Calculated properties

rev-vdW-DF2 run on Co(CO)3(NO) adsorbate on the clean (111) surface of iridium, coverage 0.98 per nm², intact (remark: at best metastable, as a reacted form is lower in r2SCAN+rVV10) finished: shortest bond from adsorbate C to surface Ir = 1.93 Å